Compound; Case; Method; Remark; Mean net Bader charge on interlayer Cl [e]; Smallest distance between an chlorine atom and any tungsten atom [Å]
the bcc W(110) / 12.3 Cl atoms per nm² / bcc W(110) junction; listed from the bottom up, close-packed rows parallel; DFT (r2SCAN); "an idealized interface; a lower structure may exist"; -0.62; 2.46